When an O atom (bonded to 1 Ga and 2 Zn; 2.78 Å from the defect) at an O vacancy holding two H (charge +2; as one H on metal and a hydroxyl; the missing O was bonded to 2 Ga and 1 Zn; nearest metals Ga at 1.8 Å, Ga at 1.9 Å, Zn at 3.2 Å, Ga at 3.4 Å and Ga at 3.5 Å) in amorphous ternary oxide containing gallium and zinc in a mole ratio of 2 to 1 is calculated with HSE06 on r2SCAN geometries (remark: such values missed their lab check; a learned potential made the glass), the ¹⁷O C_Q is 4.97 MHz. We ran LAK on r2SCAN geometries on an O atom (bonded to 2 In, 1 Ga and 1 Zn; to 1 In, 1 Ga and 1 Zn without the defect; 3.89 Å from the defect) at interstitial H (charge -1; as a hydroxyl; nearest metals Zn at 2.4 Å, Zn at 2.5 Å, Ga at 2.5 Å, In at 2.8 Å and Ga at 3.0 Å) in amorphous In-Ga-Zn oxide (In:Ga:Zn = 2:1:3) (remark: such values missed their lab check; a learned potential made the glass; metals trap two of the electrons, and in HSE06 such forms are almost never as stable as charge +1; includes a lasting rearrangement of the glass) and found that its ¹⁷O C_Q is 2.29 MHz. When an O atom (bonded to 1 In and 2 Ga at 1.82 to 2.14 Å) (the higher in coupling of 2 such) in amorphous ternary oxide containing indium and gallium in a mole ratio of 1 to 5 (undefected host, quenched structure no. 4) is calculated with LAK on r2SCAN geometries (remark: such values missed their lab check; a learned potential made the glass), the ¹⁷O C_Q is 5.87 MHz. When an O atom (bonded to 3 Ga; 2.56 Å from the defect) at an O vacancy holding one H (charge -1; as H on metal; the missing O was bonded to 1 In and 2 Ga; nearest metals Ga at 1.7 Å, In at 1.8 Å, Ga at 2.1 Å, Ga at 3.0 Å and Ga at 3.5 Å) in amorphous In-Ga-Zn oxide (In:Ga:Zn = 2:3:1) is calculated with r2SCAN meta-GGA (remark: such values missed their lab check; a learned potential made the glass; the structure isn't a minimum in HSE06; metals trap two of the electrons, and in HSE06 such forms are almost never as stable as charge +1; includes a lasting rearrangement of the glass), the ¹⁷O C_Q is 4.82 MHz and the asymmetry ηQ of the quadrupole coupling tensor is 0.36.